formula & symmetry & method & remark & mixing energy relative to Ca4RuN4 and Sr4RuN4 in the P-1 structure [meV per atom] \\
\hline
Sr3Ca5Ru2N8 & No. 1 & HSE & doubtful: the cell and its end members may not have kept one structure & 14.17 \\